Calculated properties

* Nb2W (space group I4/mmm): r²SCAN Bader volume averaged over Nb sites 15.9 Å³, Bader volume averaged over W sites 19.8 Å³
* neptunium tetraboride (space group P4/mbm): r²SCAN Bader volume averaged over Np sites 18.4 Å³, Bader volume averaged over B sites 8.3 Å³
* Cs3Ag2CaBr9 (space group P-3m1): r²SCAN+rVV10 Bader volume averaged over Cs sites 38.5 Å³, Bader volume averaged over Ag sites 17.0 Å³, Bader volume averaged over Ca sites 13.1 Å³, Bader volume averaged over Br sites 36.5 Å³
* Zr3Cu2Zn4 (space group Cccm): r²SCAN Bader volume averaged over Zr sites 15.3 Å³, Bader volume averaged over Cu sites 16.9 Å³, Bader volume averaged over Zn sites 17.1 Å³
* BaF4 (space group P21/m): r²SCAN Bader volume averaged over Ba sites 22.3 Å³, Bader volume averaged over F sites 12.0 Å³
* Pt7InSi2 (space group I4/mmm): r²SCAN Bader volume averaged over Pt sites 18.5 Å³, Bader volume averaged over In sites 13.1 Å³, Bader volume averaged over Si sites 7.2 Å³
* SrOs2O8 (space group C2/m): r²SCAN+rVV10 Bader volume averaged over Sr sites 17.9 Å³, Bader volume averaged over Os sites 12.4 Å³, Bader volume averaged over O sites 16.7 Å³
* K2Li2UTe4 (space group C2/m): r²SCAN+rVV10 Bader volume averaged over K sites 23.1 Å³, Bader volume averaged over Li sites 3.9 Å³, Bader volume averaged over U sites 22.9 Å³, Bader volume averaged over Te sites 52.3 Å³
* Ti2NbGe2 (space group P4/mbm): r²SCAN Bader volume averaged over Ti sites 11.0 Å³, Bader volume averaged over Nb sites 18.7 Å³, Bader volume averaged over Ge sites 20.0 Å³
* Rb3ScPa2Te6 (space group C2/m): r²SCAN+rVV10 Bader volume averaged over Rb sites 29.3 Å³, Bader volume averaged over Sc sites 12.8 Å³, Bader volume averaged over Pa sites 24.5 Å³, Bader volume averaged over Te sites 46.9 Å³
* La2S6O21 (space group P-1): r²SCAN Bader volume averaged over La sites 18.0 Å³, Bader volume averaged over S sites 3.7 Å³, Bader volume averaged over O sites 16.1 Å³
* Mg2Co2Si (space group P4/mbm): r²SCAN Bader volume averaged over Mg sites 5.9 Å³, Bader volume averaged over Co sites 20.3 Å³, Bader volume averaged over Si sites 18.9 Å³